DFT results

La6 S1 Sn2 Te3 (No. 2), strontium substitutional on lanthanum (next to 2 S, 1 Sn and 3 Te), 1 out of 18; r2SCAN; mean density of states in a window of roughly ±0.4 eV centred on E_F: 0.368 states/eV per atom
Au1 Ba6 Pd2 Rh1 (No. 146), neutral native palladium interstitial, 30-atom supercell; PBEsol; mean density of states in a window of roughly ±0.4 eV centred on E_F: 0.552 states/eV per atom
Ag2 Al1 Cu1 (No. 10), neutral aluminum-site vacancy, 32-atom supercell; vdW-DF; mean density of states in a window of roughly ±0.4 eV centred on E_F: 0.282 states/eV per atom
Ge2 P1 V6 (No. 157); HISS; mean density of states in a window of roughly ±0.4 eV centred on E_F: 0.614 states/eV per atom
Pd3NiSe6 (R3); PBEsol (remark: doubtful); mean density of states in a window of roughly ±0.4 eV centred on E_F: 0.495 states/eV per atom
N2 P1 Sb1 Ti4 (No. 187), selenium substitutional on phosphorus, 1 out of 4; HISS; mean density of states in a window of roughly ±0.4 eV centred on E_F: 0.369 states/eV per atom
Ge1 Mg1 Rh4 Zn2 (No. 123), gallium substitutional on zinc (site 2 of 2), 1 out of 8; PBEsol; mean density of states in a window of roughly ±0.4 eV centred on E_F: 0.300 states/eV per atom
Al2 Fe9 Ga1 (No. 164); r2SCAN; mean density of states in a window of roughly ±0.4 eV centred on E_F: 0.454 states/eV per atom; spin polarization near the Fermi level: -45.85 %; polycrystalline shear modulus in the Voigt-Reuss-Hill approximation: 44.99 GPa; aggregate Young's modulus Y (VRH): 124.0 GPa; largest single-site spin moment (m_max): 2.579 Bohr magnetons; formation energy referenced to the Pm-3m phases of Fe3Ga and Fe3Al: 1.337 meV/atom
IrCo6Pt (Pmmm), Mn substituting for Co (site 3 of 3), 1 in 24; PBEsol; mean density of states in a window of roughly ±0.4 eV centred on E_F: 1.351 states/eV per atom; spin polarization near the Fermi level: -26.75 %; total spin magnetic moment of the cell: 39.88 Bohr magnetons; largest single-site spin moment (m_max): 2.173 Bohr magnetons
Ca5 Mg1 (No. 187), neutral magnesium-on-calcium antisite (site 2 of 3), 24-atom supercell; PBEsol; mean density of states in a window of roughly ±0.4 eV centred on E_F: 1.161 states/eV per atom
Al2 Ni1 Ti1 (No. 123), neutral titanium-on-nickel antisite, 32-atom supercell; HSE06; mean density of states in a window of roughly ±0.4 eV centred on E_F: 0.400 states/eV per atom
Ge3 Se4 Te1 Y8 (No. 166), neutral boron interstitial defect, 32-atom supercell; r2SCAN; mean density of states in a window of roughly ±0.4 eV centred on E_F: 0.269 states/eV per atom